Computed values

## Ba3PtTe2 (Immm, orthorhombic)
r²SCAN+rVV10 results
remark: without LO-TO splitting
top zone-centre optical mode: 121 1/cm